DFT results

Crystal  Symmetry  Case  Theory  Result
CuMnS<sub>4</sub>  #14  double counting: following, bands: r2scan, kelvin: 600  r2SCAN+DMFT at 600 K  magnetic-ion character at the poorer band edge in DMFT, set to 0 if gapless or if a wide band determines the gap 0.00 %
HfNbMn<sub>4</sub>  #160  -  r2SCAN  largest atomic magnetic moment 3.03 Bohr magnetons; saturation magnetisation μ_0M_s 0.58 T; spin polarization ratio at the Fermi energy (absolute value) 20 %
Mg<sub>3</sub>Si<sub>2</sub>S<sub>6</sub>  #163  -  r2SCAN+rVV10  magnetization M 0.00 Bohr magnetons per atom
Sc3BSe6  P-3  -  r2SCAN+rVV10  ρ<sub>calc</sub> 4.42 g/cm^3; signed distance to the hull of all other phases (positive above) 95 meV/atom; cohesive energy E<sub>c</sub> 4.95 eV atom⁻¹